yttrium-doped TiO2 anatase with interstitial lithium (1 Y in place of Ti and 1 Li_int in 8 formula units), lowest-energy configuration found, zero stress, space group P1, axes of the ideal anatase cell with a ≤ b by PBEsol on r2SCAN+rVV10 geometries (remark: not checked against measurements; functionals give different space groups) => average yttrium Born charge along a 3.84 e, avg. Y Born effective charge (BEC, bb component) 4.03 e, Born effective charge along c averaged over all Y ions 4.31 e, average titanium Born charge along a 6.22 e, avg. Ti Born effective charge (BEC, bb component) 6.17 e, Born effective charge along c averaged over all Ti ions 5.35 e
surface reaction CCHC_ads → CHC_ads + C_ads over Ir(211) by RPBE//rev-vdW-DF2 => forward barrier Ea,fwd, referenced to the adsorbed reactant 1.16 eV